According to r²SCAN on r²SCAN+rVV10 geometries, a surface Mo atom (bonded to 10 Mo, and to O of the adsorbate; 0.1 Å above the adsorbate-free surface's top heavy atom; one of 2 alike) beside intact adsorbed BuPO3H2 on clean Mo(110) (surface coverage 0.65 nm⁻²) has a Q_Bader of Mo (ground state) of 0.12 e and a q_Bader(Mo) with the core hole (hole charge included) of -0.31 e.